formula; symmetry; system; theory; remark; result
Ca3Pd2Sn3; C2/m; (010) surface, 4.6 Å film; HSE12s; doubtful; density of states within about 0.2 eV of the Fermi energy 0.351 states/eV per atom
Cd4ZnS4Se; Imm2; (010) surface, 4.1 Å film; HSE03+SOC; -; calculated minimum direct energy gap 2.741 eV
RbPdF6; R-3m; -; HSE06; -; calculated band-gap energy 0.00 eV
MgMnAu2; P4/mmm, no. 123; -; mBEEF; -; magnetic moment per atom 1.10 μ_B/atom
W2CoPt; I4/mmm; (100) surface, 7.5 Å film; r²SCAN+rVV10; -; γ_surf 3.59 J m-2
SrCuO4; P-1; -; HSE06; -; "crystal density 4.514 g/cm^3; nearest-neighbor distance averaged over all atoms 1.739 Å; lattice parameter along the a axis 4.530 Å; b lattice parameter 5.705 Å; lattice parameter c 6.265 Å; mean Sr–neighbor distance (6 nearest neighbors) 2.558 Å"
Hf3PdNiSi3; Amm2, no. 38; V_Hf[0] defect (next to 6 Hf, 4 Ni and 5 Si), supercell size: 48 atoms, reference: pure elements; PBEsol; -; energy of formation 3.96 eV
SrUO4; R-3m; -; rMS-RPBEl; -; atomic volume 14.0 Å³/atom
Zr4N3O; Cmmm; -; r2SCAN; -; bulk elastic modulus 239 GPa
Ca3GeN3; R-3, no. 148; -; vdW-DF3-opt2; -; electron effective mass 0.91 mₑ
(010)-oriented Ag2SnSe3 surface; Fdd2, no. 43; thickness t = 19.2 Å; PBEsol; -; EA 5.06 eV
Y2RhSn; P2_1/m, no. 11; -; optB88-vdW; -; density of states within about 0.2 eV of the Fermi energy 0.509 states/eV per atom
LiBa3SrB3N6; R-3m, no. 166; -; PBEsol; -; electron effective mass 0.38 mₑ
SrCaCu2F8; I-4, no. 82; -; DD-r²SCANH; -; "calculated gap between the highest occupied and lowest unoccupied levels 9.060 eV; largest local magnetic moment (spin contribution) 0.886 μB"
Hf4CuP; P4/mcc, no. 124; -; BEEF-vdW; doubtful: it includes the strain energy of another functional's geometry; formation energy from the elements -0.51 eV per atom
NbIr2Cu; -; slab model of the (100) surface, film thickness ca. 8 Å, Miller indices {110} in the underlying tetragonal lattice, Ag substitution at the outermost Cu positions; TM; -; density of states within about 0.2 eV of the Fermi energy 0.813 states/eV per atom
In4GaN5; R3m, no. 160; V_N[0] defect (site 3 of 5), supercell size: 30 atoms, reference: pure elements; r²SCAN+D3(BJ); -; energy of formation 1.78 eV
SiGe3C4; Cm; neutral Ge-on-C antisite (site 2 of 4), 32-atom cell, from the pure elements; PET-OMat-S (machine-learned potential); -; energy of formation 3.59 eV
MgRh2; -; (10-10) film, about 13 Å thick, with In for the outermost Mg; PBEsol; -; electron work function 4.57 eV
LaRuGe; P4/nmm; neutral Ru vacancy, 24-atom cell; v2-sregTM; -; density of states within about 0.4 eV of the Fermi energy 0.762 states/eV per atom
Rb2NbCl6; Fm-3m, no. 225; O_Cl defect, 1 out of 24; SevenNet-l3i5 (machine-learned potential); -; substitution energy E_sub -1.40 eV
GeSi5; Pm, no. 6; Al_Ge defect, 1 out of 8; r²SCAN+rVV10+SOC; doubtful: it includes the strain energy of another functional's geometry; substitution energy E_sub 0.60 eV
Ti3Sn; Pm-3m; Lu substituting for Sn, 1 in 8; r²SCAN+SOC; -; density of states within about 0.4 eV of the Fermi energy 1.310 states/eV per atom
VNbO4; C2/m; (001) surface, 12.5 Å film; AM05; -; electron work function 3.78 eV
SrAl2S4; I422, no. 97; -; SCAN; -; m_h* (harmonic average over directions) 1.378 mₑ
Sr4BiTe2Br; I4/mmm, no. 139; -; PBEsol; -; "calculated maximum gap around the Fermi energy 0.859 eV; calculated gap between the highest occupied and lowest unoccupied levels 0.859 eV"
WSi; -; (101) film, about 11 Å thick; PBEsol; -; density of states within about 0.2 eV of the Fermi energy 0.352 states/eV per atom
In5Se6; C2/m; Cl substituting for Se (site 2 of 2), 16.7% Cl; r2SCAN; -; density of states within about 0.4 eV of the Fermi energy 0.027 states/eV per atom
(010)-oriented CaYAgS3 surface; P2_1/m, no. 11; thickness t = 7.8 Å; r2SCAN; -; γ_surf 0.76 J m-2
Cs2Te3; Cmc2_1, no. 36; -; PBEsol; -; atomic volume 42.6 Å³/atom
NiAs-type TiSe; -; W_Ti defect, 1 out of 18; LDA; -; density of states within about 0.4 eV of the Fermi energy 0.721 states/eV per atom
Ag5AuCu10; Immm; -; r2SCAN; -; mean Ag–neighbor distance (12 nearest neighbors) 2.695 Å